C₂₄H₁₀F₂₄N₁₀Rh₂ [P-1], at 0.5 GPa by HISS => calculated E_g^dir 5.290 eV
GaTi₂N MAX phase, +1.6% uniaxial strain along [1-100] by DFT (LDA) => density of states within about 0.2 eV of the Fermi energy 0.432 states/eV per atom
Hg₃BeSe₂Te₂ [Pmm2] by hybrid DFT (HSE06) => calculated band-gap energy 0.3 eV
CuMn₂C [R-3m], on the lattice of Mn2ZnC by mBEEF => net spin moment 1.4 μB per atom